Simulation summary

compound & symmetry & case & theory & result \\
\hline
PtHf₂Ge & P2₁/m & under biaxial strain of +1.5% in the (001) plane & r2SCAN meta-GGA & D(E) averaged from about 0.2 eV below to about 0.2 eV above EF 0.571 states/eV per atom; strain energy 5.970 meV/atom; average in-plane stress (tensile positive) 3.198 GPa \\
NbTiSi₄ & F222 & -1.2% uniaxial deformation along [010] & DFT (PBEsol) & D(E) averaged from about 0.2 eV below to about 0.2 eV above EF 0.257 states/eV per atom; strain energy 2.295 meV/atom; σ (uniaxial, tension positive) -4.097 GPa \\